Task: estimate the RPBE ΔSCF on r2SCAN+rVV10 geometries result for a Mg atom (bonded to 4 C, and to 3 Mo of the surface) of intact adsorbed MgCp2 on bare Mo(110) (coverage 0.89 per nm²) (remark: not checked against measurements; partly dissociated, with a bond stretched by over 18%).
Answer: core-level Mg 2p3/2 binding-energy shift (relative to Mg bonded to 10 C in gaseous MgCp2, after adding the adsorbate-free surface's work function) -2.31 eV

Task: estimate the r2SCAN ΔSCF on r2SCAN+rVV10 geometries result for a Mg atom (bonded to 2 C, and to 2 O of the surface) of intact adsorbed MgCp2 on bare anatase TiO2(101) (coverage 0.86 per nm²) (remark: not checked against measurements; partly dissociated, with a bond stretched by over 18%).
Answer: ΔE_B(Mg 2p3/2) relative to Mg bonded to 10 C in gas-phase Cp2Mg -0.94 eV, initial-state part of the Mg 2p3/2 shift (relative to Mg bonded to 10 C in gaseous MgCp2) 0.52 eV and final-state (screening) part of the Mg 2p3/2 shift (relative to Mg bonded to 10 C in gaseous MgCp2) -1.46 eV